Computed values

With r2SCAN meta-GGA, we obtain for L12 MnPt$_3$ a net magnetic moment μ of 1.2 μB/atom. As measured, it has a saturation moment per atom of 1.03 μB (Cu3Au type, 77 K).
Calculations on Al2 Ge1 Mn1 (space group Cmcm) (+3% biaxial strain parallel to (010)) with DFT (PBEsol) yield a net magnetic moment μ of 0.0 μB/atom.
With DFT (PBEsol), we obtain for MoCo (space group Pm-3m) (remark: not the ground state) a net magnetic moment μ of 0.9 μB/atom.
With r²SCAN+rVV10, we obtain for C$_{14}$H$_{12}$CoN$_2$O$_{10}$ (space group P$\bar{1}$) (pressure: 8 GPa) a net magnetic moment μ of 0.0 μB/atom.
With DFT (PBEsol), we obtain for Ba1 Ca1 Mn4 Sb4 (space group Pm) a net magnetic moment μ of 1.0 μB/atom.
With DFT (PBEsol), we obtain for Ca1 Co5 (space group P6/mmm) (strained +1.2% in shear between [11$\bar{2}$0] and [1$\bar{1}$00]) a net magnetic moment μ of 1.3 μB/atom.
With HSE06 hybrid DFT, we obtain for O7 Si2 Ti2 (space group C2/m) (lattice fixed to that of Sc$_2$Si$_2$O$_7$) a net magnetic moment μ of 0.2 μB/atom.
With SCAN, we obtain for K1 O8 Se2 V1 (space group C2/m) (lattice fixed to that of KVS$_2$O$_8$) a net magnetic moment μ of 0.2 μB/atom.
Calculations on Cr1 Ir1 Ti1 Zn1 (space group F$\bar{4}$3m) (under uniaxial strain of -3% in the [001] direction, other dimensions fixed) with WC yield a net magnetic moment μ of 0.7 μB/atom.
Calculations on Hg2 Mn2 S1 Te3 (space group R3m) with DFT (PBEsol) (remark: not the ground state) yield a net magnetic moment μ of 1.2 μB/atom.
With optPBE-vdW, we obtain for Fe2Ni5Zn (space group I4/mmm) a net magnetic moment μ of 0.9 μB/atom.
With DFT (PBEsol), we obtain for VTi2Si2C5 (space group P3m1) (-1.5% biaxial strain in the (11-20) plane) a net magnetic moment μ of 0.0 μB/atom.
With r2SCAN meta-GGA, we obtain for Ca1 Fe1 Ra1 S6 Sr1 (space group F$\bar{4}$3m) a net magnetic moment μ of 0.4 μB/atom.
With r2SCAN meta-GGA, we obtain for Ba1 La2 Mn1 S5 (space group I4/mcm) (AFM, alternating (101) planes) a net magnetic moment μ of 0.0 μB/atom.
Calculations on Cr1 Na3 O4 (space group I$\bar{4}$2m) with TASK yield a net magnetic moment μ of 0.1 μB/atom.
Calculations on Ag2 Mo1 Pt4 Ti1 (space group P$\bar{4}$m2) with HISS yield a net magnetic moment μ of 0.5 μB/atom.